Computed values

Q: What does LDA give for the (110) surface of MnRhSb (space group F-43m) (10.6 Å film)?
A: The average DOS within approximately ±0.2 eV of the Fermi level is 0.711 states/eV per atom, the spin polarization ratio near the Fermi energy is 0.73 % and the maximum site-projected spin moment is 3.732 Bohr magnetons.

Q: What does r2SCAN give for the (001) surface of MnNi2 (space group I41/amd) (21.5 Å film)?
A: The average DOS within approximately ±0.2 eV of the Fermi level is 0.598 states/eV per atom, the spin polarization ratio near the Fermi energy is -40.90 % and the maximum site-projected spin moment is 3.960 Bohr magnetons.

Task: estimate the HSE06 result for the (110) surface plane of cubic Mg-Au-In compound MgAuIn (space group F-43m, no. 216) (11.4 Å thick layer) (remark: doubtful).
Answer: average DOS within approximately ±0.2 eV of the Fermi level 0.387 states/eV per atom

Task: estimate the r2SCAN+rVV10 result for the (100) surface plane of monoclinic Sr-Zn-Sn compound SrZn₂Sn₂ (space group P2₁/m, no. 11) (4.7 Å thick layer).
Answer: average DOS within approximately ±0.2 eV of the Fermi level 0.418 states/eV per atom

Q: What does PBEsol give for the (110) surface plane of monoclinic Ba-Ga compound Ba₃Ga₂ (space group C2/c, no. 15) (12.3 Å thick layer)?
A: The average DOS within approximately ±0.2 eV of the Fermi level is 0.874 states/eV per atom.

Q: What does PBEsol give for the (010) surface plane of orthorhombic CoNiSi₂ (cobalt nickel silicide) (space group Pmc2₁, no. 26) (11.5 Å thick layer)?
A: The average DOS within approximately ±0.2 eV of the Fermi level is 0.507 states/eV per atom.

Q: What does r2SCAN+SOC give for Sr3InAlSi2 (space group Imm2)?
A: The average DOS within approximately ±0.2 eV of the Fermi level is 0.266 states/eV per atom.

Q: What does PBEsol give for the (100) surface plane of tetragonal Ti-Rh-Cu compound TiRhCu₂ (space group I4/mmm, no. 139) (3.6 Å thick layer)?
A: The average DOS within approximately ±0.2 eV of the Fermi level is 0.858 states/eV per atom.

Task: estimate the PBEsol result for the (010) surface plane of monoclinic Co-Cu-Al compound CoCu₂Al₄ (space group Cm, no. 8) (6.9 Å thick layer).
Answer: average DOS within approximately ±0.2 eV of the Fermi level 0.570 states/eV per atom

Task: estimate the LDA result for the (100) surface plane of monoclinic In-Ga-Al compound InGa₄Al (space group C2/m, no. 12) (10.2 Å thick layer) (remark: doubtful).
Answer: average DOS within approximately ±0.2 eV of the Fermi level 0.368 states/eV per atom

Task: estimate the r2SCAN result for the (101) surface of Hf5Ru4Co (space group P4/mmm) (6.3 Å film).
Answer: average DOS within approximately ±0.2 eV of the Fermi level 0.561 states/eV per atom

Task: estimate the r2SCAN result for the (110) surface plane of tetragonal CaAlSi (calcium aluminum silicide) (space group I4₁md, no. 109) (13.4 Å thick layer).
Answer: average DOS within approximately ±0.2 eV of the Fermi level 0.345 states/eV per atom

Q: What does HSE06 give for the (11-20) surface of Sc2SbS (space group R-3m) (9.5 Å film)?
A: The average DOS within approximately ±0.2 eV of the Fermi level is 0.364 states/eV per atom.

Q: What does SG4 give for the (10-10) surface of Ca3NiIn3Ge2 (space group P-62m) (12.6 Å film)?
A: The average DOS within approximately ±0.2 eV of the Fermi level is 0.546 states/eV per atom.

Task: estimate the r2SCAN+rVV10 result for NiAu2CuSn2 (space group Immm).
Answer: average DOS within approximately ±0.2 eV of the Fermi level 0.409 states/eV per atom

Q: What does HISS give for tetragonal Ta-Ru-Ir-Al compound Ta₂Ru₃IrAl₂ (space group P4mm, no. 99)?
A: The average DOS within approximately ±0.2 eV of the Fermi level is 0.329 states/eV per atom.